First-principles data

When MgHgSn2P4 (space group I-4) (start: r²SCAN) is calculated with G₀W₀@r2SCAN, the lowest direct QP gap from one-shot GW starting from r2SCAN is 1.38 eV and the smallest vertical gap minus band gap by single-shot GW on r2SCAN orbitals is 0.00 eV.